First-principles data

LuIn3C6N12 in R3 | r2SCAN | static dielectric constant: 9
gallium(III) arsenate (GaAsO4) in I4_1/amd | PBEsol | static dielectric constant: 55